First-principles data

* beta-Si3N4 (P63/m), B on Si's site next to C on Si's site, charge 0, spin 1/2, about C1 symmetry, nucleus: N with 3 Si at 1.73 Å, 2.8 Å from the atom with the most spin: PBEsol on HSE06 geometries isotropic ¹⁴N hyperfine coupling a 0.68 MHz, axial ¹⁴N hyperfine coupling b (A∥ = a + 2b) 1.24 MHz, quadrupole coupling eQVzz/h of ¹⁴N -2.15 MHz, net spin on the atom (in its Voronoi cell) 0.020 electrons
* AlN(10-10), with one NH2 on each top Al and one H on each top N, after adsorbing 4.3 HCl per nm², reaction HCl(g) → HCl(surface, split or whole), 0.93 nm² slab cell: r²SCAN+rVV10 (remark: not checked against measurements) mean reaction energy (from zero up to this coverage) -1.56 eV, mean reaction energy (from 2.2 per nm² up to this coverage) -1.44 eV
* Cl2 on 4H-polytype SiC(0001) whose top Si atoms each carry one H, coverage 1.02 × 10¹⁴ cm⁻², molecular state: HSE06-D3//r²SCAN+rVV10 (remark: not checked against measurements) adsorption energy (negative if bound) -0.21 eV
* AlMe adsorbed on hydroxylated α-Al2O3(0001), with 15.3 bridging OH per nm², coverage 0.73 × 10¹⁴ cm⁻², molecular state: r²SCAN+rVV10 (remark: not checked against measurements; at best metastable, as a reacted form is lower in r2SCAN+rVV10; a bond of the surface opens) adsorption energy (negative if bound) -1.07 eV
* gaseous SnF4(SMe2), name: (dimethyl sulfide)tetrafluorotin: binary-encounter-Bethe (BEB) theory on Hartree-Fock orbitals with an ωB97M-V threshold (remark: not checked against measurements) total electron-impact ionization cross section at 12 eV 0.129 Å², total electron-impact ionization cross section at 15 eV 0.546 Å², total electron-impact ionization cross section at 20 eV 2.58 Å², total electron-impact ionization cross section at 30 eV 7.28 Å², total electron-impact ionization cross section at 50 eV 12.1 Å², total electron-impact ionization cross section at 70 eV 13.8 Å²
* tetragonal (P42/nmc) HfO2 with Al on 6.25% of the cation sites, Sc on 6.25% of the cation sites and compensating vacancies on 3.12% of the O sites, stress-free, one quasi-random Hf28Al2Sc2O62 cell: HSE06 on r²SCAN+rVV10 geometries (remark: not checked against measurements; the tetragonal cell is distorted, and is tetragonal only on average) highest filled level relative to the polar Pca21 phase's (aligned at the anions) -0.13 eV, lowest empty level relative to the polar Pca21 phase's (aligned at the anions) 0.12 eV
* 3-layer InSe with AbbA BccB CaaC stacking, stacking sequence read from the bottom up, capital letters denote anions: HSE06 on r²SCAN+rVV10 geometries (remark: not checked against measurements) share of the conduction band minimum on layer 2 from the bottom 41 %, share of the conduction band minimum on layer 3 from the bottom 31 %
* clean (110) surface of RuAl, surface Ru atom (bonded to 6 Al and 4 Ru, and to As of the adsorbate; 0.1 Å above the adsorbate-free surface's top heavy atom) beside intact adsorbed AsH3, at a coverage of 1.00/nm²: RPBE ΔSCF on r²SCAN+rVV10 geometries (remark: its lab check passed, but had no case like this; at best metastable, as a reacted form is lower) core-level Ru 3d5/2 binding-energy shift (relative to the substrate's own line) 0.20 eV
* aq. reaction producing CH3COOH + GeHF(OH)(GeH3) from CH3C(O)OOH + GeH2F(GeH3), purely implicit solvation in pure water, undissociated molecules at 1 M: DLPNO-CCSD(T)/CBS//B3LYP-D4 plus ωB97M-V/SMD solvation (remark: checked against only a few measurements) Gibbs energy of reaction at 25 °C -386.6 kJ/mol
* gas-phase dissociative electron attachment e⁻ + SiH2(PMe3) → SiH2⁻ + PMe3: B2GP-PLYP-D3(BJ)//ωB97X-D3(BJ) (remark: not checked against measurements) thermochemical threshold energy at 0 K 0.67 eV
* HF-induced Si–Si bond scission in the silicon model cluster Si(SiH3)2F–SiH3 in the aqueous phase, 1 M etchant, 3 more waters treated explicitly, associative channel: PBE0-D3(BJ)/SMD//B3LYP-D4 (remark: this method missed its lab check; the change with temperature is unreliable; the vibrations don't confirm a saddle) log10 of the Eyring rate per bond in s⁻¹ (80 °C, 1 mol/L of etchant) -2.5
* amorphous In-Ga-Zn-O (In:Ga:Zn = 2:2:1), O atom (bonded to 1 In and 2 Ga at 1.83 to 2.12 Å), defect-free, melt-quenched sample 7: LAK on r²SCAN geometries (remark: such values missed their lab check; a learned potential made the glass) quadrupole coupling C_Q of ¹⁷O 4.29 MHz
* the aqueous cleavage of the Si-N bond of Si(SiH3)2(NH2)-NHSiH3 (a cluster model of silicon-rich nitride) by acid hydrolysis with H3O⁺, 3 further explicit waters, etchant at 1 mol/L, associative path: r²SCAN-D4/SMD//B3LYP-D4 (remark: this method missed its lab check; no saddle was found, so a constrained structure stands in for it) Gibbs energy of the third transition state relative to the separated reactants (Si-N breaks, 25 °C) -14.7 kJ/mol
* amorphous SiO2 with 4.1 F per nm², etch step (*O)2SiF2 + H2O(g) → (*O)SiF2(OH) + *OH (H2O breaking the Si-O back bond), at the Si that starts bonded to F at 1.56, F at 1.58, O at 1.60 and O at 1.61 Å, whose 1.61 Å bond breaks, 1.45 nm² cell: HSE06-D3(BJ)//r²SCAN+rVV10 (remark: r2SCAN+rVV10 missed its lab check on barriers; one patch of a glass that a learned potential made; one site of one small amorphous model; the surface is metastable, as it has a lower form) activation barrier (from the adsorbed state) 1.18 eV, transition-state energy (relative to the separated reactants) 0.88 eV, reverse barrier 0.92 eV, overall barrier (largest rise from any state to a later one) 1.18 eV
* gas-phase reaction SiCl3(NEtMe) → SiCl2(NEtMe) + Cl: a collision-limit estimate on CCSD(T)//PBE0-D3(BJ) (remark: not checked against measurements) log10 of an upper bound on the high-pressure rate constant in s⁻¹ (200 °C) -33.2, log10 of an upper bound on the high-pressure rate constant in s⁻¹ (300 °C) -24.4, log10 of an upper bound on the high-pressure rate constant in s⁻¹ (400 °C) -18.2
* mono-H-terminated Si(111), one H per top-layer Si, etch step (*Si)GeCl3 + HF(g) → *SiH + GeCl3F(g) (HF breaking the last Ge-Si back bond), 1.15 nm² slab cell: ωB97M-V//r²SCAN+rVV10 with a CCSD(T) cluster correction (remark: not checked against measurements) adsorption energy before reaction (negative if bound) -0.21 eV, reaction energy (from the separated reactants to the separated products) 0.38 eV, reaction energy (from the separated reactants to the adsorbed products, before desorption) 0.09 eV, desorption energy of the gaseous product 0.29 eV
* pristine NiSi(010) in the Pnma setting with b as the smallest lattice parameter, surface Ni atom (bonded to 5 Si, and to Ga of the adsorbate; 0.1 Å below the adsorbate-free surface's top heavy atom) beside reacted GaEt3 (split into C2H5Ga (on Ni) and 2 × C2H5 (on Si)), at a coverage of 0.89/nm²: r²SCAN ΔSCF on r²SCAN+rVV10 geometries (remark: its lab check passed, but had no case like this; the thin slab distorts; the surface is metastable, as it has a lower form; other products may be lower) core-level Ni 2p3/2 binding-energy shift (relative to the substrate's own line) -0.47 eV, initial-state part of the Ni 2p3/2 shift (relative to the substrate's own line) -0.42 eV, final-state (screening) part of the Ni 2p3/2 shift (relative to the substrate's own line) -0.05 eV
* Ge-Si bond-breaking step in wet etching of SiGe (modeled by the GeH(SiH3)2-SiH3 cluster) by liquid water, direct mechanism in pure water, no adduct, 3 extra explicit H2O: LC-ωPBE-D3(BJ)/SMD//B3LYP-D4 (remark: this method missed its lab check; ωB97M-V's barriers for Ge and SiGe are far above those from measured etch rates) Gibbs energy barrier at 25 °C (largest rise from the reactants or any minimum reached first) 205.8 kJ/mol, log10 of the Eyring rate per bond in s⁻¹ (25 °C, in pure water) -23.3
* the gas-phase dissociative ionization e⁻ + FeOBr2 → FeBr2 + O⁺ + 2 e⁻: PBE0-D3(BJ)//ωB97X-D3(BJ) (remark: not checked against measurements; the double hybrid and the other functionals disagree) thermochemical threshold energy at 0 K 16.03 eV
* B at the Σ13 (431)[-111] symmetric tilt grain boundary in bcc Mo, interstitial, 0.99 solute atoms per nm²: PBEsol + Landauer transport (remark: the same calculation in r2SCAN missed its lab check on pure metals' clean boundaries; may not be converged) specific resistance added to the clean boundary's 0.001 fΩ m², specific resistance 0.771 fΩ m², mean electron reflection probability 48.6 %, Landauer conductance per area 0.6305 ×10¹⁵ S/m²
* low-density a-InGaZnO4 model with ρ = 5.53 g·cm⁻³, O atom (neighbours Ga at 1.84 Å (which has 4 O), Zn at 1.96 Å (4 O), In at 2.15 Å (5 O)), defect-free, melt-quenched sample 4: LAK ΔSCF on r²SCAN geometries (remark: not checked against measurements; a learned potential made the glass) core-level O 1s binding-energy shift (relative to its element's mean in the defect-free film) -0.39 eV
* reaction Ni(iPr-dad)* → Ni* + iPr-dad* on Al/Ni-terminated NiAl(110), iPr-dad: 1,4-diisopropyl-1,4-diazabutadiene: optB88-vdW//rev-vdW-DF2 (remark: the same calculation in rev-vdW-DF2 missed its lab check; only an estimate, as no saddle converged) activation barrier from the adsorbed reactant 0.52 eV
* alpha-As2Te3 (C2/m), interstitial Ru: r²SCAN+rVV10 (remark: this charge state isn't settled) Bader charge of the Ru atom (defect charge -2) -0.09 e
* the reaction RhI3* → RhI2* + I* on Si-terminated MnP-type RhSi(011) (axes b < a < c): RPBE//rev-vdW-DF2 (remark: this method puts whole depositions too far uphill) reaction energy (each species adsorbed separately) -0.19 eV
* GaAs (gallium arsenide) (F-43m, #216), ordered Sc-for-Ga substitution (1 per 8 Ga sites), neutral Ga7ScAs8 supercell, space group F-43m, uniaxial tension along [111], all other stress components relaxed: RPBE true tensile stress (at 15% tensile strain) 7.62 GPa
* Mg and Ta co-doped wurtzite AlN (16.7% and 8.33% of cation sites, respectively), (0001) film, -2% biaxial strain, Al36Mg8Ta4N48 SQS cell, homogeneous polarization switching via the h-BN-like structure: r²SCAN+rVV10 (remark: this method missed its lab check; real films switch at far lower fields) intrinsic coercive field from the path's steepest slope (forward) 39.8 MV/cm, intrinsic coercive field from the path's steepest slope (backward) 38.3 MV/cm
* gaseous GaCl2(OSiMe3), name: dichloro(trimethylsiloxo)gallium: r²SCAN-D4//ωB97X-D3(BJ) (remark: not checked against measurements) vertical ionization energy 9.76 eV, adiabatic ionization energy 9.05 eV, vertical electron affinity 0.30 eV, adiabatic electron affinity 1.76 eV, anion vertical detachment energy 3.24 eV
* clean Si-Co-Si trilayer-terminated CoSi2(111), N atom (bonded to N and O) of intact adsorbed N2O, at a coverage of 0.91/nm²: r²SCAN+rVV10 (remark: at best metastable, as a reacted form is lower) bond length N-N 1.25 Å, bond length N-O 1.37 Å, height above the adsorbate-free surface's top heavy atom 1.9 Å
* diamond (111) (H-terminated apart from the reacting site), reaction C2H2(g) → C2H2* (addition to dangling bonds; one C atom bonds to the bare site) at a bare C atom, neighbouring C site occupied by H, cell area 0.88 nm²: transition-state theory on r²SCAN+rVV10 (remark: this method missed its lab check on barriers) log10 of the rate of crossing the barrier in s⁻¹ (from the gas at 1 Torr, per free site, 700 °C) 2.8, log10 of the rate of crossing the barrier in s⁻¹ (from the gas at 1 Torr, per free site, 900 °C) 3.0, log10 of the rate of crossing the barrier in s⁻¹ (from the gas at 1 Torr, per free site, 1100 °C) 3.1
* amorphous In-Ga-Zn oxide (In:Ga:Zn = 1:3:2), Zn atom (bonded to 4 O; 2.55 Å from the defect) at interstitial H (charge +1; as a hydroxyl; nearest metals Zn at 2.2 Å, Zn at 2.4 Å, Ga at 2.4 Å, Zn at 2.5 Å and Zn at 2.5 Å): HSE06 on r²SCAN geometries (remark: such values missed their lab check; a learned potential made the glass) quadrupole coupling C_Q of ⁶⁷Zn 34.4 MHz
* the aqueous oxidation of the Si-H bond of Si(SiH3)3-H (a cluster model of silicon) by peracetic acid, 3 further explicit waters, etchant at 1 mol/L, one-step oxidation: DLPNO-CCSD(T)/CBS//B3LYP-D4 plus ωB97M-V/SMD solvation (remark: this method missed its lab check; B3LYP-D4 and ωB97M-V disagree, so the saddle may be misplaced) Gibbs energy barrier at 25 °C (largest rise from the reactants or any minimum reached first) 123.4 kJ/mol, log10 of the Eyring rate per bond in s⁻¹ (25 °C, 1 mol/L of etchant) -8.8
* gaseous Fe(OH)2⁻, anion of: dihydroxoiron: ωB97M-V//ωB97X-D3(BJ) ground-state spin multiplicity 4